DFT results

The (101̄0) face of LiCuAl (P3̄m1) was studied in r²SCAN, where its surface energy equals 0.86 J/m².
sodium bismuthate(V) (NaBiO₃) (Pn3̄) was studied in r²SCAN, where its energy of formation equals -1.21 eV per atom.
Ca4SmAsS4 (I4/m) was studied in r²SCAN+rVV10, where its density equals 3.61 g/cm³.
Within r²SCAN+D4, FrLi₃Al₈Sb₄Te₈ (I4̄m2) is found to have a shear modulus of 19 GPa and a Young's modulus of 48 GPa.
BaTbMgFeO₅ (P4mm) was studied in HSE06, where its energy of formation equals -2.75 eV per atom.
The (010) face of Cs₂AuH₂ (P2₁/m) was studied in r²SCAN+rVV10, where its surface energy equals 0.19 J/m².
Within r²SCAN, Y₃NiSi₃ (Imm2) (remark: the magnetic order is undecided) is found to have a net moment of 0.11 μB per atom.
Within r²SCAN, the (0001) face of Hf₂ZrC₂N (P6₃/mmc) is found to have an adsorption energy of CO by r2SCAN of -2.69 eV.